gas-phase dissociative electron attachment e⁻ + MoO2Cl(OMe) → MoO2(OMe)⁻ + Cl by r2SCAN-D4//ωB97X-D3(BJ) (remark: not checked against measurements) → 0 K thermochemical threshold energy 2.89 eV
gas-phase dissociative ionization e⁻ + AlMe2(NMe3) → AlMe(NMe3) + CH3⁺ + 2 e⁻ by CCSD(T)//ωB97X-D3(BJ) (remark: not checked against measurements) → 0 K thermochemical threshold energy 12.12 eV
gas-phase Mo(CO)3(NH3)⁺ production via e⁻ + Mo(CO)4(NH3) → Mo(CO)3(NH3)⁺ + CO + 2e⁻ by PBE0-D3(BJ)//ωB97X-D3(BJ) (remark: not checked against measurements) → 0 K thermochemical threshold energy 8.90 eV
the gas-phase dissociative ionization e⁻ + SiF2(OH)2 → SiF2(OH) + OH⁺ + 2 e⁻ by B2GP-PLYP-D3(BJ)//ωB97X-D3(BJ) (remark: not checked against measurements) → 0 K thermochemical threshold energy 18.79 eV
gas-phase dissociative ionization e⁻ + RhCp(CO)(PF3) → Rh(CO)(PF3)⁺ + Cp + 2 e⁻ by r2SCAN-D4//ωB97X-D3(BJ) (remark: not checked against measurements) → 0 K thermochemical threshold energy 11.46 eV
the gas-phase dissociative ionization e⁻ + SiH3(nBu) → SiH3⁺ + nBu + 2 e⁻ by B2GP-PLYP-D3(BJ)//ωB97X-D3(BJ) (remark: not checked against measurements) → 0 K thermochemical threshold energy 11.57 eV
loss of S⁻ from WSF on gas-phase electron attachment to leave neutral WF by r2SCAN-D4//ωB97X-D3(BJ) (remark: not checked against measurements) → 0 K thermochemical threshold energy 3.65 eV
gas-phase dissociative electron attachment e⁻ + Ru(acac)2(CO) → Ru(acac)2⁻ + CO, acac: acetylacetonato by ωB97M-V//ωB97X-D3(BJ) (remark: not checked against measurements) → 0 K thermochemical threshold energy 0.57 eV
dissociative (e,2e) reaction of gas-phase C2H5Cl leading to neutral CH2ClCH2 and the H⁺ ion, parent molecule: chloroethane by CCSD(T)//ωB97X-D3(BJ) → 0 K thermochemical threshold energy 17.90 eV
loss of H⁻ from H2O on gas-phase electron attachment to leave neutral OH by PBE0-D3(BJ)//ωB97X-D3(BJ) (remark: not checked against measurements) → 0 K thermochemical threshold energy 4.29 eV
EI fragmentation Ir(PF3)3 + e⁻ → [PF3]⁺ + Ir(PF3)2 + 2e⁻ (gas phase) by ωB97M-V//ωB97X-D3(BJ) (remark: not checked against measurements) → 0 K thermochemical threshold energy 13.27 eV
gas-phase dissociative electron attachment e⁻ + ZrCp(NH2)2 → Zr(NH2)2⁻ + Cp by r2SCAN-D4//ωB97X-D3(BJ) (remark: not checked against measurements) → 0 K thermochemical threshold energy 4.02 eV
gas-phase dissociative electron attachment e⁻ + TaCl4(acac) → TaCl4 + acac⁻, acac: acetylacetonato by ωB97M-V//ωB97X-D3(BJ) (remark: not checked against measurements) → 0 K thermochemical threshold energy 1.53 eV
the gas-phase dissociative electron attachment e⁻ + SnH2F → SnHF⁻ + H by ωB97M-V//ωB97X-D3(BJ) (remark: not checked against measurements) → 0 K thermochemical threshold energy 0.41 eV
the gas-phase dissociative ionization e⁻ + AuCl(PH3) → AuCl + PH3⁺ + 2 e⁻ by r2SCAN-D4//ωB97X-D3(BJ) (remark: not checked against measurements) → 0 K thermochemical threshold energy 12.27 eV
gas-phase dissociative electron attachment e⁻ + ZnMe(NSi2H6) → ZnMe + NSi2H6⁻ by CCSD(T)//ωB97X-D3(BJ) (remark: not checked against measurements) → 0 K thermochemical threshold energy 1.29 eV
the gas-phase dissociative ionization e⁻ + GeH2Et → GeHEt⁺ + H + 2 e⁻ by PBE0-D3(BJ)//ωB97X-D3(BJ) (remark: not checked against measurements) → 0 K thermochemical threshold energy 10.45 eV
the gas-phase dissociative electron attachment e⁻ + AlBrI → AlI⁻ + Br by ωB97M-V//ωB97X-D3(BJ) (remark: not checked against measurements) → 0 K thermochemical threshold energy 1.86 eV
SiClBr⁻ + H dissociation channel of electron attachment to an isolated SiHClBr molecule by PBE0-D3(BJ)//ωB97X-D3(BJ) (remark: not checked against measurements) → 0 K thermochemical threshold energy 0.64 eV
CI3⁻ + H dissociation channel of electron attachment to an isolated CHI3 molecule by B2GP-PLYP-D3(BJ)//ωB97X-D3(BJ) (remark: not checked against measurements) → 0 K thermochemical threshold energy 1.41 eV
the gas-phase dissociative electron attachment e⁻ + SiH2(NMe2)2 → SiH2(NMe2)⁻ + NMe2 by r2SCAN-D4//ωB97X-D3(BJ) (remark: not checked against measurements) → 0 K thermochemical threshold energy 2.62 eV
the gas-phase dissociative electron attachment e⁻ + AlFI2 → AlI2 + F⁻ by ωB97M-V//ωB97X-D3(BJ) (remark: not checked against measurements) → 0 K thermochemical threshold energy 3.13 eV
gas-phase dissociative ionization e⁻ + BBr3(OMe2) → BBr3 + Me2O⁺ + 2 e⁻ by PBE0-D3(BJ)//ωB97X-D3(BJ) (remark: not checked against measurements) → 0 K thermochemical threshold energy 10.12 eV
gas-phase dissociative electron attachment e⁻ + Si2H5(NiPr2) → SiH3SiH2N(CH(CH3)2)CHCH3 + CH3⁻, parent molecule: (diisopropylamino)disilane by CCSD(T)//ωB97X-D3(BJ) (remark: not checked against measurements) → 0 K thermochemical threshold energy 3.36 eV